{"compound": "low-density amorphous InGaZnO4 (5.53 g/cm³)", "system": "In atom (neighbours O at 2.10, 2.10, 2.13, 2.18 and 2.21 Å; nearest metal Ga at 2.91 Å; 4.75 Å from the defect) at an O vacancy (charge +1; the missing O was bonded to 2 In and 1 Ga; nearest metals In at 2.0 Å, Ga at 2.0 Å, In at 2.7 Å, Ga at 2.9 Å and Zn at 3.3 Å)", "method": "r2SCAN", "remark": "not checked against measurements; a learned potential made the glass; this method's Ga and In couplings were 30 to 70% too small in two measured radicals; the isotropic part lacks core polarization; this form is never the stable one in HSE06", "isotropic ¹¹⁵In hyperfine coupling [MHz]": 90.1, "principal ¹¹⁵In hyperfine value (smallest in size) [MHz]": 86.9, "principal ¹¹⁵In hyperfine value (middle in size) [MHz]": 87.2, "principal ¹¹⁵In hyperfine value (largest in size) [MHz]": 96.3}